r²SCAN predicts that ZrBa3F10 (Cmcm, No. 63) has a compression modulus of 65 GPa.
r²SCAN predicts that Al4In4Mn4Y (I4/mmm, No. 139) has a compression modulus of 78 GPa.
r2SCAN+U gives SnMn2CaO6 (P21, No. 4) a compression modulus of 186 GPa.
r²SCAN gives Hf3C2S (P63/mmc, No. 194) a compression modulus of 199 GPa.
r2SCAN+rVV10 gives calcium magnesium nitride (P-3m1, No. 164) a compression modulus of 113 GPa.
r2SCAN+rVV10 predicts that InMgSc (P63/mmc, No. 194) has a compression modulus of 64 GPa.
r²SCAN predicts that Zn3MgSc2 (P4/mmm, No. 123) has a compression modulus of 72 GPa.
r2SCAN+U gives Ni3Na2O6 (C2/m, No. 12) a compression modulus of 112 GPa.
r2SCAN+rVV10 predicts that AgCuZnGeTe4 (I-4) has a compression modulus of 53 GPa.
r²SCAN gives Sc6As3Se2 (C2/m, No. 12) a compression modulus of 77 GPa.
r2SCAN+rVV10 predicts that Al2ZrGe (I4/mmm, No. 139) has a compression modulus of 116 GPa.
r2SCAN+rVV10 gives Zn2GeS4 (I-42m, No. 121) a compression modulus of 50 GPa.